{"formula": "Co2GdBaO5(100)", "sg": "P4/mmm", "case": "Co2O3-terminated, with BaGdO2 beneath and, on the other side, BaGdO2-terminated, with Co2O3 beneath", "xc": "r²SCAN", "mean surface energy [J/m²]": 1.15, "mean tensile surface stress averaged over directions [N/m]": 2.2}
{"formula": "Sc2Si9B36C", "sg": "Cm", "case": "(001) surface, ending in B over SiB2 and, on the other side, ending in 2 Sc over SiB", "xc": "r²SCAN", "mean surface energy [J/m²]": 2.56, "mean tensile surface stress averaged over directions [N/m]": 1.3}
{"formula": "Cr3NiAg2Se8(01-12)", "sg": "R-3m", "case": "terminated by 2 Se, with NiCr beneath and, on the other side, Ag-terminated, with 2 Se beneath", "xc": "r²SCAN", "mean surface energy [J/m²]": 0.60, "mean tensile surface stress averaged over directions [N/m]": 0.6}
{"formula": "Al2Cs2As2O7(010)", "sg": "Imm2", "case": "Cs2O-terminated, with AlO beneath and, on the other side, AlO-terminated, with As beneath", "xc": "r²SCAN", "mean surface energy [J/m²]": 0.83, "filled surface states above valence top [eV]": 0.55, "mean tensile surface stress averaged over directions [N/m]": -0.1}
{"formula": "Al11GaMg17(11-1)", "sg": "Cm", "case": "terminated by a half-occupied layer of Mg, with 2 Al, Mg, 2 Mg, Mg and GaAl2 beneath and, on the other side, terminated by a half-occupied layer of Mg, with 2 Mg, 2 Al, Mg, 2 Mg, Mg and 3 Al beneath", "xc": "r²SCAN", "mean surface energy [J/m²]": 0.80, "mean tensile surface stress averaged over directions [N/m]": 1.2}
{"formula": "C14 Fe2Hf(10-11)", "case": "HfFe-terminated, with Fe beneath and, on the other side, Hf-terminated, with 2 Fe beneath", "xc": "r²SCAN", "mean surface energy [J/m²]": 2.68, "mean tensile surface stress averaged over directions [N/m]": 1.6}
{"formula": "ZnMg2As2(01-11)", "sg": "P3m1", "case": "As-terminated, with Zn beneath and, on the other side, As-terminated, with Mg beneath", "xc": "r²SCAN", "mean surface energy [J/m²]": 0.76, "mean tensile surface stress averaged over directions [N/m]": -0.5}
{"formula": "UCo", "sg": "I213", "case": "(211) surface, ending in UCo over U and, on the other side, ending in UCo over UCo and Co", "xc": "r²SCAN", "mean surface energy [J/m²]": 2.21, "mean tensile surface stress averaged over directions [N/m]": 1.6}
{"formula": "Ta6C3N", "sg": "R3", "case": "(0001) surface, ending in N over 3 Ta and, on the other side, ending in C over 3 Ta, C and C", "xc": "r²SCAN", "mean surface energy [J/m²]": 3.23, "mean tensile surface stress averaged over directions [N/m]": -0.5}
{"formula": "CoZnSr3O6(110)", "sg": "C2/c", "case": "O-terminated, with SrZn, O, Sr and O beneath and, on the other side, Sr-terminated, with O beneath", "xc": "r2SCAN+U", "mean surface energy [J/m²]": 1.20, "filled surface states above valence top [eV]": 0.22, "empty surface states below conduction bottom [eV]": 0.20, "mean tensile surface stress averaged over directions [N/m]": 1.0}
{"formula": "Ru6Sr7O21(10-11)", "sg": "R3", "case": "O-terminated, with O (out of SrO2), RuO, SrO (out of SrO2) and RuO beneath", "xc": "r²SCAN", "mean surface energy [J/m²]": 1.28, "mean tensile surface stress averaged over directions [N/m]": 0.9}
{"formula": "In3AgAs2Te2(100)", "sg": "P-4m2", "case": "AgInAsTe-terminated, with In2AsTe beneath and, on the other side, In2AsTe-terminated, with AgInAsTe beneath", "xc": "r2SCAN+rVV10", "mean surface energy [J/m²]": 0.58, "mean tensile surface stress averaged over directions [N/m]": 0.5}
{"formula": "ScRh2Si2", "sg": "I4/mmm", "case": "(001) surface, ending in Sc over Si and, on the other side, ending in Si over 2 Rh", "xc": "r²SCAN", "mean surface energy [J/m²]": 1.63, "mean tensile surface stress averaged over directions [N/m]": -0.4}
{"formula": "Cu3Y3Sb4(211)", "sg": "I-43d", "case": "Sb-terminated, with Y beneath and, on the other side, Cu-terminated, with Sb beneath", "xc": "r²SCAN", "mean surface energy [J/m²]": 1.13, "mean tensile surface stress averaged over directions [N/m]": 1.1}
{"formula": "La5Ti2O12", "sg": "C2/m", "case": "(100) surface, ending in 4 O over 2 La and, on the other side, ending in LaTi2O4 over 4 O", "xc": "r²SCAN", "mean surface energy [J/m²]": 0.92, "mean tensile surface stress averaged over directions [N/m]": 0.3}
{"formula": "Fe2LaCaO6(001)", "sg": "Pmn2_1", "case": "terminated by 2 O, with O beneath", "xc": "r²SCAN", "mean surface energy [J/m²]": 1.14, "mean tensile surface stress averaged over directions [N/m]": 1.9}
{"formula": "Sc3ZrSn2C2", "sg": "P3m1", "case": "(0001) surface, ending in Sc over C, Sc, Sn and Zr and, on the other side, ending in Sn over Sc, C and Zr", "xc": "r²SCAN", "mean surface energy [J/m²]": 1.75, "mean tensile surface stress averaged over directions [N/m]": 1.0}
{"formula": "CdYbNa2Sb2(001)", "sg": "Pmc2_1", "case": "Cd-terminated, with 2 Sb beneath and, on the other side, Na-terminated, with Yb beneath", "xc": "r2SCAN+rVV10", "mean surface energy [J/m²]": 0.83, "mean tensile surface stress averaged over directions [N/m]": 0.2}
{"formula": "Sr2Si5N8(001)", "sg": "Pmn2_1", "case": "Si-terminated, with Sr beneath", "xc": "r²SCAN", "mean surface energy [J/m²]": 2.30, "mean tensile surface stress averaged over directions [N/m]": 0.1}
{"formula": "MoBaO3(001)", "sg": "C222_1", "case": "BaO3-terminated, with Mo beneath and, on the other side, Mo-terminated, with BaO3 beneath", "xc": "r2SCAN+U", "mean surface energy [J/m²]": 1.14, "filled surface states above valence top [eV]": 0.21, "mean tensile surface stress averaged over directions [N/m]": -0.3}
{"formula": "Al3CuCo2Zr3(11-20)", "sg": "P-62m", "case": "Zr-terminated, with Co2Cu beneath and, on the other side, terminated by 2 Zr, with Al beneath", "xc": "r²SCAN", "mean surface energy [J/m²]": 2.27, "mean tensile surface stress averaged over directions [N/m]": 0.6}
{"formula": "Al2Ag3Ba(001)", "sg": "Cmcm", "case": "BaAg3-terminated, with 2 Al beneath and, on the other side, terminated by 2 Al, with BaAg3 beneath", "xc": "r²SCAN", "mean surface energy [J/m²]": 0.99, "mean tensile surface stress averaged over directions [N/m]": 0.5}
{"formula": "La2CP", "sg": "P1", "case": "(100) surface, ending in La over 2 P and, on the other side, ending in La over P and La", "xc": "r²SCAN", "mean surface energy [J/m²]": 0.97, "mean tensile surface stress averaged over directions [N/m]": 0.7}
{"formula": "NbSr6O8(100)", "sg": "Fm-3m", "case": "O-terminated, with Sr4O2 beneath and, on the other side, Sr2NbO4-terminated, with O beneath", "xc": "r²SCAN", "mean surface energy [J/m²]": 0.53, "mean tensile surface stress averaged over directions [N/m]": 1.1}
{"formula": "24R-SiC(10-11)", "case": "C-terminated, with Si, C, Si and C beneath and, on the other side, Si-terminated, with C, Si, C and Si beneath", "xc": "r²SCAN", "mean surface energy [J/m²]": 3.59, "mean tensile surface stress averaged over directions [N/m]": -0.2, "measured": "SiC (phase not stated): mean surface energy = 2.8 J/m² (ceramic)"}
{"formula": "Co2MgS4(100)", "sg": "Fd-3m", "case": "terminated by a half-occupied layer of Mg, with 2 S beneath", "xc": "r²SCAN", "mean surface energy [J/m²]": 0.87, "filled surface states above valence top [eV]": 0.72, "mean tensile surface stress averaged over directions [N/m]": 0.2}
{"formula": "AlZr3N2", "sg": "P63/mmc", "case": "(0001) surface, ending in Al over Zr and, on the other side, ending in Zr over N, Zr and N", "xc": "r²SCAN", "mean surface energy [J/m²]": 2.17, "mean tensile surface stress averaged over directions [N/m]": 2.7}
{"formula": "cubic Laves phase Al2Tb(100)", "case": "Tb-terminated, with 2 Al beneath and, on the other side, terminated by 2 Al, with Tb beneath", "xc": "r²SCAN", "mean surface energy [J/m²]": 1.58, "mean tensile surface stress averaged over directions [N/m]": 1.4}
{"formula": "CaMnIrGe2", "sg": "I-4m2", "case": "(101) surface, ending in Mn over Ge and, on the other side, ending in Ca over Ir", "xc": "r²SCAN", "mean surface energy [J/m²]": 1.28, "mean tensile surface stress averaged over directions [N/m]": 0.5}
{"formula": "L12 SnPt3(100)", "sg": "Pm-3m", "case": "PtSn-terminated, with 2 Pt beneath and, on the other side, terminated by 2 Pt, with PtSn beneath", "xc": "r²SCAN", "mean surface energy [J/m²]": 1.81, "mean tensile surface stress averaged over directions [N/m]": 2.6}
{"formula": "hexagonal FeGe(10-10)", "case": "FeGe-terminated, with Ge beneath and, on the other side, Ge-terminated, with 2 Fe beneath", "xc": "r²SCAN", "mean surface energy [J/m²]": 1.30, "mean tensile surface stress averaged over directions [N/m]": 0.8}
{"formula": "Y6In2O", "sg": "Fm-3m", "case": "(100) surface, ending in Y2In2 over Y4O and, on the other side, ending in Y4O over Y2In2", "xc": "r²SCAN", "mean surface energy [J/m²]": 1.01, "mean tensile surface stress averaged over directions [N/m]": 1.7}